Calculated properties

ordered Mg0.5Zn0.5GeO3 (R3) (-2.4% uniaxial strain along [11-20], other dimensions held) was studied in PBE+D3(BJ), where its energy relative to the unstrained cell equals 6.349 meV/atom and its uniaxial stress, positive in tension equals -8.392 GPa.
Within PET-OMat-S (machine-learned potential), ScBi2FeO6 (R3) (+2.25% biaxial strain in the (0001) plane, other dimensions held) (remark: not the ground state) is found to have an energy relative to the unstrained cell of 12.04 meV/atom and a mean in-plane stress, positive in tension of 5.856 GPa.